Simulation summary

Compound & Symmetry & Functional & Density ρ [g cm⁻³] & Average nearest-neighbor distance [Å] & a-axis lattice constant [Å] & c [Å] & avg. distance from Sb to its 11 NNs [Å] & avg. distance from As to its 11 NNs [Å] \\
\hline
Li$_{18}$SbAs$_{5}$ & P$\bar{6}$2m & GGA-PBEsol & 2.596 & 2.559 & 7.637 & 7.868 & 2.789 & 2.721 \\